DFT results

We ran DFT (PBEsol) on a (100)-oriented film of ScPd₅Ag₂ (thickness ≈ 8 Å, indexed as {110} in the underlying tetragonal cell) and found that its electronic density of states near the Fermi level (within about 0.2 eV) is 0.568 states/eV per atom. We ran vdW-DF2 on Ag₂In (101) (I4₁/amd) (thickness t = 8.2 Å) (remark: doubtful) and found that its electronic density of states near the Fermi level (within about 0.2 eV) is 0.389 states/eV per atom. When a (10-10)-oriented film of Nb₆CN₂ (≈9-Å-thick layer with the outermost Nb substituted by Ti, indices in the ordered crystal's lattice basis) is calculated with optB88-vdW, the electronic density of states near the Fermi level (within about 0.2 eV) is 0.519 states/eV per atom. When the (100) surface of LaNiRuGe2 (I-4m2) (6.1 Å film) is calculated with r2SCAN+rVV10, the electronic density of states near the Fermi level (within about 0.2 eV) is 0.495 states/eV per atom. When Hf₃ZrBi₂P₂ (11-20) (P3m1) (thickness t = 3.8 Å) is calculated with HSEsol (remark: doubtful), the electronic density of states near the Fermi level (within about 0.2 eV) is 0.407 states/eV per atom. We ran optB88-vdW on Pt₅Cu (C2/m) and found that its electronic density of states near the Fermi level (within about 0.2 eV) is 1.177 states/eV per atom. We ran DFT (r2SCAN) on Ti₅In₄Al (101) (P4/mmm) (thickness t = 5.8 Å) and found that its electronic density of states near the Fermi level (within about 0.2 eV) is 1.459 states/eV per atom. We ran BEEF-vdW on InSn₅ (010) (Cmmm) (thickness t = 21.6 Å) (remark: doubtful) and found that its electronic density of states near the Fermi level (within about 0.2 eV) is 0.591 states/eV per atom. When the (100) surface of Ti2TaNbN4 (I4/mmm) (6.5 Å film) is calculated with DFT (PBEsol), the electronic density of states near the Fermi level (within about 0.2 eV) is 0.541 states/eV per atom. We ran hybrid DFT (HSE06) on a (0001) film of Mn3Co (about 8 Å thick) and found that its electronic density of states near the Fermi level (within about 0.2 eV) is 0.702 states/eV per atom. We ran WC on Y₅Zn (101) (P4/mmm) (thickness t = 10.2 Å) and found that its electronic density of states near the Fermi level (within about 0.2 eV) is 1.528 states/eV per atom. When ScHfAg₄ (110) (P4/mmm) (thickness t = 9.9 Å) is calculated with hybrid DFT (HSE06), the electronic density of states near the Fermi level (within about 0.2 eV) is 0.529 states/eV per atom. We ran DFT (LDA) on the (001) surface of ScMnGe (I4/mmm) (6.7 Å film) and found that its electronic density of states near the Fermi level (within about 0.2 eV) is 0.933 states/eV per atom, its near-EF spin polarization is -33.40 % and its highest spin magnetic moment among all atomic sites is 1.474 μB. When ScCuIn (10-10) (P-62m) (thickness t = 12.7 Å) is calculated with hybrid DFT (HSE06), the electronic density of states near the Fermi level (within about 0.2 eV) is 0.406 states/eV per atom. When NbWMo₂ (Immm) is calculated with MS-B86bl, the electronic density of states near the Fermi level (within about 0.2 eV) is 0.438 states/eV per atom and the ⟨vF⟩ is 7.677 10⁵ m/s. We ran rev-vdW-DF2 on La₂Ru₂Al (100) (Immm) (thickness t = 6.0 Å) (remark: doubtful) and found that its electronic density of states near the Fermi level (within about 0.2 eV) is 0.725 states/eV per atom. We ran DFT (LDA) on YZr₂Ga (110) (Cmcm) (thickness t = 4.2 Å) (remark: doubtful) and found that its electronic density of states near the Fermi level (within about 0.2 eV) is 1.518 states/eV per atom. We ran DFT (PBEsol) on the (100) surface of BaFeSi3 (I4mm) (8.5 Å film) and found that its electronic density of states near the Fermi level (within about 0.2 eV) is 0.820 states/eV per atom, its near-EF spin polarization is -28.33 % and its highest spin magnetic moment among all atomic sites is 2.096 μB. When ScNi (110) (Pm-3m) (thickness t = 17.7 Å) is calculated with DFT (LDA), the electronic density of states near the Fermi level (within about 0.2 eV) is 0.663 states/eV per atom. When V₃C (010) (Pnma) (thickness t = 9.8 Å) is calculated with DFT (PBEsol), the electronic density of states near the Fermi level (within about 0.2 eV) is 1.000 states/eV per atom. We ran DFT (PBEsol) on Y₂GeSb (Cmcm) and found that its electronic density of states near the Fermi level (within about 0.2 eV) is 0.351 states/eV per atom, its G_VRH is 41.03 GPa, its aggregate Young's modulus Y (VRH) is 103.1 GPa, its polycrystalline Poisson's ratio ν (Hill average) is 0.256, its polycrystalline longitudinal elastic wave velocity vl is 4.534 km s⁻¹ and its S-wave velocity of the polycrystalline material is 2.595 km s⁻¹. We ran DFT (r2SCAN) on IrRh₂Pt (110) (P4/mmm) (thickness t = 7.6 Å) and found that its electronic density of states near the Fermi level (within about 0.2 eV) is 1.449 states/eV per atom. When Fe₃Ni (0001) (R-3m) (thickness t = 6.5 Å) is calculated with hybrid DFT (HSE06), the electronic density of states near the Fermi level (within about 0.2 eV) is 0.216 states/eV per atom, the near-EF spin polarization is -18.12 % and the highest spin magnetic moment among all atomic sites is 3.236 μB. We ran hybrid DFT (HSE06) on RhPtCu₂ (11-20) (R3m) (thickness t = 6.6 Å) (remark: doubtful) and found that its electronic density of states near the Fermi level (within about 0.2 eV) is 0.505 states/eV per atom. We ran hybrid DFT (HSE06) on Ta₄Rh (110) (I4/m) (thickness t = 5.0 Å) and found that its electronic density of states near the Fermi level (within about 0.2 eV) is 1.086 states/eV per atom. When the (001) surface of SrCuSn2 (Cmcm) (9.0 Å film) is calculated with SOGGA, the electronic density of states near the Fermi level (within about 0.2 eV) is 0.492 states/eV per atom. We ran DFT (PBEsol) on the (10-11) surface of Sc2Hf3N4 (P-3m1) (10.8 Å film) and found that its electronic density of states near the Fermi level (within about 0.2 eV) is 0.372 states/eV per atom. We ran DFT (r2SCAN) on PtCu₃ (100) (I4/mmm) (thickness t = 3.7 Å) (remark: doubtful) and found that its electronic density of states near the Fermi level (within about 0.2 eV) is 0.463 states/eV per atom. When LaYPd₂In₄ (010) (Amm2) (thickness t = 6.8 Å) is calculated with r2SCAN+D3(BJ)-ATM, the electronic density of states near the Fermi level (within about 0.2 eV) is 0.666 states/eV per atom. We ran hybrid DFT (HSE06) on Pd₄Ag (001) (Immm) (thickness t = 13.8 Å) and found that its electronic density of states near the Fermi level (within about 0.2 eV) is 0.904 states/eV per atom. When Pt₂Cu (Cmcm) is calculated with DFT (r2SCAN), the electronic density of states near the Fermi level (within about 0.2 eV) is 0.850 states/eV per atom. We ran r2SCAN+SOC on the (100) surface of Hf2BN (Cmcm) (8.3 Å film) (remark: doubtful) and found that its electronic density of states near the Fermi level (within about 0.2 eV) is 0.423 states/eV per atom.